Simulation summary

Ir1 Ru1 Sc1 Zr1 (space group F-43m, cubic)
functional: optB88-vdW
compression modulus: 180 GPa

Cu2 Lu2 O5 (space group C2/m, monoclinic)
functional: MACE-MPA-0 (machine-learned potential)
compression modulus: 146 GPa

Ge1 Si5 V1 W2 (space group Fmm2, orthorhombic)
functional: PET-MAD-S 1.6 (machine-learned potential)
compression modulus: 186 GPa

Hf1 K2 O6 Zr1 (space group Cm, monoclinic)
functional: DFT-PBEsol
compression modulus: 107 GPa

CoPdNi2 (space group P3m1)
functional: EAM (force field)
compression modulus: 152 GPa

Au1 Ni2 Sb2 Sn2 (space group R-3m, rhombohedral)
functional: SevenNet-0 (machine-learned potential)
compression modulus: 82 GPa

Cl8 F2 In4 Ti1 V1 (space group I4/mmm, tetragonal)
functional: MACE-MPA-0 (machine-learned potential)
compression modulus: 17 GPa

Nb1 W4 (space group C2/m, monoclinic)
functional: DFT-PBEsol
compression modulus: 294 GPa

beta-Lu2Si2O7
functional: DFT (r2SCAN)
compression modulus: 158 GPa

Ag2 Co2 Cu1 (space group R3m, rhombohedral)
functional: EAM (force field)
compression modulus: 142 GPa

C5 Ta2 Zr4 (space group C2/m, monoclinic)
functional: MACE-MPA-0 (machine-learned potential)
compression modulus: 231 GPa

SrPdInGa3 (space group Cmcm)
functional: PET-OMat-S (machine-learned potential)
compression modulus: 50 GPa

VZn3Ga3 (space group R-3m)
functional: DFT (LDA)
compression modulus: 121 GPa

As1 B5 P2 Sb2 (space group Imm2, orthorhombic)
functional: DFT-PBEsol
compression modulus: 134 GPa

Mo1 Ni3 Pt3 (space group P63/m, hexagonal)
functional: EAM (force field)
compression modulus: 184 GPa

Ir3 Mg1 V2 (space group P4/mmm, tetragonal)
functional: DFT-PBEsol
compression modulus: 216 GPa

Co1 Ni3 Pt1 Ru2 (space group Imm2, orthorhombic)
functional: PET-OMat-S (machine-learned potential)
compression modulus: 218 GPa

Ta8 Ti1 (space group I4/mmm, tetragonal)
functional: PET-MAD-S 1.6 (machine-learned potential)
compression modulus: 132 GPa

TiNb5Ni9 (space group Cm)
functional: PET-OMat-S (machine-learned potential)
compression modulus: 183 GPa

Bi1 In3 S6 (space group P21/m, monoclinic)
functional: DFT-PBEsol
compression modulus: 31 GPa

Al1 Ga1 In2 N4 (space group I-4, tetragonal)
functional: DFT-PBEsol
compression modulus: 163 GPa

Ca12 Ge1 O4 Si1 Sn2 (space group Pmm2, orthorhombic)
functional: SevenNet-l3i5+D3(BJ) (machine-learned potential)
compression modulus: 72 GPa

Fe9Al7In5 (space group P1)
functional: PET-OMat-S (machine-learned potential)
compression modulus: 104 GPa

As6 Cu6 Hf2 Zr1 (space group P-31m, trigonal)
functional: PET-OMAD-S (machine-learned potential)
compression modulus: 119 GPa

Cu2 Y3 Zn4 (space group C2/m, monoclinic)
functional: MACE-MPA-0 (machine-learned potential)
compression modulus: 61 GPa

Al3 Li1 Ni3 Sc3 Zn2 (space group Imm2, orthorhombic)
functional: DFT (r2SCAN)
compression modulus: 110 GPa

Ca4La (space group R-3m)
functional: PET-OMat-S (machine-learned potential)
compression modulus: 18 GPa

MnV4PtC2 (space group Immm)
functional: DFT (r2SCAN)
compression modulus: 277 GPa

Ag2 Ir1 Zn6 (space group C2/m, monoclinic)
functional: SevenNet-l3i5 (machine-learned potential)
compression modulus: 110 GPa

Al3 Pd4 Zr1 (space group R-3m, rhombohedral)
functional: PET-OMat-S (machine-learned potential)
compression modulus: 138 GPa

Ir1 O4 Ru1 (space group I41md, tetragonal)
functional: hybrid DFT (HSE06)
compression modulus: 311 GPa

Ag1 Al15 Ni2 Ti3 (space group Cm, monoclinic)
functional: MACE-MPA-0 (machine-learned potential)
compression modulus: 95 GPa